With evGW0, we obtain for TlSnSbO6 [#149] a calculated band gap of 2.1 eV.

With LDA, we obtain for ScPt5Ge [#123] a volume of 16 Å³/atom.

With r²SCAN, we obtain for Mn2FeAl [#44] a calculated band gap of 0.0 eV.

Calculations on ordered Mg0.75Zn0.25O [#51] with HSE06 yield a volume of 9 Å³/atom.

Calculations on Ca3VO4 [#221] with r²SCAN+U yield a density of 3.80 g/cm³ and an energy above competing phases of 71 meV/atom.

Calculations on KNbTeO6 [#149] with r²SCAN yield a formation energy of -2.0 eV/atom.

Calculations on NiHf3O8 [#1] with r²SCAN yield a net magnetic moment of 0.0 μB/atom.

Calculations on Ba24PbTh7S56 [Amm2] with HSE06 yield a calculated band gap of 0.1 eV.

With PBEsol, we obtain for the (130) surface of ZrGeSi [Cmcm] a surface energy of 1.6 J/m2.

With r²SCAN, we obtain for the (100) surface of LaAl2N3 [Cmc21] a surface energy of 1.4 J/m2.

Calculations on MnTi2N3 [#8] with r²SCAN yield a shear modulus of 95 GPa and a Young's modulus of 248 GPa.

Calculations on As2S3 [R-3m] with vdW-DF-cx yield a barrier to sliding of 2.19 meV/Å² and a barrier to sliding, at the harder gap if there are two of 2.19 meV/Å².

With HSE06, we obtain for Ga23Sn2As11P12 [#156] a calculated band gap with spin-orbit coupling of 0.15 eV, a density of 4.75 g/cm³ and an energy above competing phases of 59 meV/atom.

Calculations on MgHg(SH)SCl [P21/m] with HSE06+D3 yield a net magnetic moment of 0.0 μB/atom.

With r²SCAN+rVV10, we obtain for KSc12Mg12B42 [#189] a volume of 12 Å³/atom.

Calculations on CsB3H [#139] with HSE06 yield a calculated least direct gap of 1.12 eV.